compound; symmetry; case; method; remark; result
gaseous MgH(NHMe); -; name: hydrido(methylamido)magnesium; binary-encounter-Bethe (BEB) theory on G0W0 levels//ωB97X-D3(BJ); not checked against measurements; "electron-impact ionization rate coefficient (Maxwellian electrons, kT = 2 eV) 5.2e-16 m³/s; electron-impact ionization rate coefficient (Maxwellian electrons, kT = 3 eV) 3.4e-15 m³/s; electron-impact ionization rate coefficient (Maxwellian electrons, kT = 5 eV) 1.8e-14 m³/s; electron-impact ionization rate coefficient (Maxwellian electrons, kT = 10 eV) 7.9e-14 m³/s"
bare (010) surface of NiSi (space group Pnma, b < a and b < c); -; "Cl atom (bonded to W, and to Ni of the surface; one of 2 alike) of intact adsorbed WCl5, adsorbed at an areal density of 0.89/nm²"; PBEsol ΔSCF on r2SCAN+rVV10 geometries; "not checked against measurements; the thin slab distorts; the surface is metastable, as it has a lower form; at best metastable, as a reacted form is lower"; core-level Cl 2p3/2 binding-energy shift (relative to Cl bonded to H in gaseous HCl, after adding the adsorbate-free surface's work function) -4.33 eV
gaseous LaBr2; -; name: lanthanum dibromide; G0W0@ωB97X-D3(BJ)//ωB97X-D3(BJ); not checked against measurements; "binding energy of occupied level 1 (counted from the highest, with levels of like energy grouped) 6.1 eV; binding energy of occupied level 2 (counted from the highest, with levels of like energy grouped) 10.3 eV; binding energy of occupied level 3 (counted from the highest, with levels of like energy grouped) 10.5 eV; binding energy of occupied level 4 (counted from the highest, with levels of like energy grouped) 10.8 eV; binding energy of occupied level 5 (counted from the highest, with levels of like energy grouped) 11.2 eV; binding energy of occupied level 6 (counted from the highest, with levels of like energy grouped) 22.5 eV"
reaction Zn(C2H5)2* → Zn(C2H5)* + C2H5* on Ir(111) precovered with 2.5 Me-amd per nm²; -; 1.61 nm² cell, Me-amd: N,N'-dimethylacetamidinate; optB88-vdW//rev-vdW-DF2; "the same calculation in rev-vdW-DF2 missed its lab check on clean surfaces' barriers; the saddle is mainly another motion than the bond's breaking"; energy of the transition state relative to the gas-phase reactant -1.23 eV
the aqueous cleavage of the Si-H bond of SiH(CH3)2-H (a cluster model of hydrogen-rich SiC or SiCO) by F⁻; -; 3 further explicit waters, etchant at 1 mol/L, associative path; PBE0-D3(BJ)/SMD//B3LYP-D4; this method missed its lab check; "Gibbs energy barrier at 25 °C (largest rise from the reactants or any minimum reached first) 98.8 kJ/mol; log10 of the Eyring rate per bond in s⁻¹ (25 °C, 1 mol/L of etchant) -4.5"
wurtzite gallium nitride; P6_3mc; interstitial W, charge +1, spin 1/2, about Cs symmetry, nucleus: Ga with 4 N at 1.93 to 1.96 Å, 4.01 Å from the atom with the most spin, mean of 2 alike; HSE06 hybrid DFT; -; "net spin on the atom (in its Voronoi cell) 0.002 electrons; net d spin on the atom (in its PAW sphere) 0.001 electrons"
near-interfacial O_i defect in an a-HfO2/a-InGaZn4O7 stack; -; a-HfO2 side, 2.4 Å from interface 1, nearest neighbors 3 Hf and 1 O (q = +2), 4 Hf (q = -2); TASK; "one site in one model; a metastable level in HSE06; includes a wider rearrangement of the stack; the defect moves or rebonds away from this site; not converged with the cell's size; the same calculation in HSE06 missed its lab check"; transition level above valence band of amorphous InGaZn4O7 (0/-1) 1.95 eV
CHCHCCHCHC/Rh(100) adsorption system; -; -; rev-vdW-DF2; -; "shortest bond from adsorbate C to surface Rh 1.97 Å; longest C-C bond length within the adsorbate 1.46 Å"